CsSrBi (space group Pnma)
functional: r2SCAN+rVV10
bulk elastic modulus: 20 GPa

TiFeSi (space group P-62m), spin polarization neglected
functional: PBE
bulk elastic modulus: 189 GPa

RbNbO3 (rubidium niobate) (space group P4mm)
functional: r²SCAN
bulk elastic modulus: 63 GPa

SnAs2 (space group P-3m1)
functional: r²SCAN
bulk elastic modulus: 75 GPa

BaMgPd (space group Pnma)
functional: PBE
bulk elastic modulus: 31 GPa

CsAl2F7 (space group P6/m)
functional: r2SCAN+rVV10
bulk elastic modulus: 51 GPa

NaCo3O6 (space group Cm)
functional: r2SCAN+rVV10
bulk elastic modulus: 83 GPa

La2UN3 (space group Immm)
functional: r²SCAN
bulk elastic modulus: 128 GPa

CsU2O6Cl (space group Cmmm)
functional: r²SCAN
bulk elastic modulus: 29 GPa

BaAu6As2 (space group P4/mmm)
functional: r²SCAN
bulk elastic modulus: 77 GPa

SrTa2Nb2O6 (space group P4/mmm)
functional: r²SCAN
bulk elastic modulus: 218 GPa

Co2Se3S (space group R-3)
functional: r²SCAN
bulk elastic modulus: 99 GPa

LaRh2As2 (space group P4/nmm), spin polarization neglected
functional: r²SCAN
bulk elastic modulus: 145 GPa

Ca2VSbO6 (space group P21), spin polarization neglected
functional: r²SCAN
bulk elastic modulus: 61 GPa

La4Au3Zn4Si3 (space group Amm2)
functional: r²SCAN
bulk elastic modulus: 88 GPa

HfTiNbB6 (space group P-6m2)
functional: r²SCAN
bulk elastic modulus: 270 GPa

fluorite protactinium(IV) oxide
functional: r²SCAN
bulk elastic modulus: 220 GPa

Li2Mg5Ge3 (space group P3m1)
functional: r²SCAN
bulk elastic modulus: 51 GPa

Ni3BeGa2 (space group P4/mmm)
functional: r²SCAN
bulk elastic modulus: 183 GPa

ZrPtCuIn (space group F-43m)
functional: r²SCAN
bulk elastic modulus: 156 GPa

InIrS3 (space group Pna21)
functional: r²SCAN
bulk elastic modulus: 127 GPa

SrNiP (space group P63/mmc), no spin
functional: r²SCAN
bulk elastic modulus: 85 GPa

TlBaInThTe5 (space group Cmc21)
functional: r2SCAN+rVV10
bulk elastic modulus: 26 GPa

Cr3Si-type Mo3Be
functional: r²SCAN
bulk elastic modulus: 239 GPa